First-principles data

| formula | system | theory | remark | result |
|---|---|---|---|---|
| wurtzite Al0.67Sc0.33N with Ca on 6.25% of the cation sites and compensating vacancies on 2.08% of the N sites | stress-free, one quasi-random Al29Sc16Ca3N47 cell, uniform polarization reversal through the layered hexagonal structure | HSE06 on r2SCAN+rVV10 geometries | - | computed band gap (at the transition state) 1.93 eV |
| tetragonal HfO₂:Ti (P42/nmc, Ti at 6.25% of cations) | coherent with the (111) plane of the polar phase at -1% biaxial strain, in its own most stable orientation, one SQS supercell (Hf₃₀Ti₂O₆₄) | HSE06 on r2SCAN+rVV10 geometries | not checked against measurements; the tetragonal cell is distorted, and is tetragonal only on average | computed band gap (counting any defect levels) 5.13 eV |